Compound  Symmetry  Case  Method  Remark  Result
Si  -  Se-O pair (Se_Si–O_i), charge +1, spin 1/2, about Cs symmetry, nucleus: Si with 4 Si at 2.35 to 2.37 Å, 5.82 Å from the atom with the most spin, mean of 2 alike  PBEsol on HSE06 geometries  probably depends on the cell's size  net spin on the atom (in its Voronoi cell) 0.007 electrons
monoclinic HfO2  P2_1/c, no. 14  interstitial Ir atom (Ir_i), charge 0, spin 1/2, about C1 symmetry, nucleus: Hf with 7 O at 2.11 to 2.25 Å and 1 Ir at 2.51 Å, 2.51 Å from the atom with the most spin  r2SCAN on HSE06 geometries  this charge is never the stable one  net spin on the atom (in its Voronoi cell) -0.010 electrons
4H-SiC  -  substitutional Re impurity at the Si site (Re_Si), 4H polytype, charge +1, spin 1, on the quasi-cubic site of Si, about C3v symmetry, nucleus: Re with 4 C at 1.97 to 1.99 Å, part of the defect and with the most spin  PBEsol on HSE06 geometries  -  net spin on the atom (in its Voronoi cell) 1.247 electrons
monoclinic ZrO2  -  Cl-Ge pair (Cl_O–Ge_Zr), charge 0, spin 1/2, on the O site with 3 Zr at a mean 2.09 Å, about C1 symmetry, nucleus: Ge with 4 O at 1.82 to 2.16 Å and 1 Cl at 2.43 Å, part of the defect and with the most spin  HSE06  this charge is never the stable one  net spin on the atom (in its Voronoi cell) 0.442 electrons; net s spin on the atom (in its PAW sphere) 0.309 electrons; net p spin on the atom (in its PAW sphere) 0.104 electrons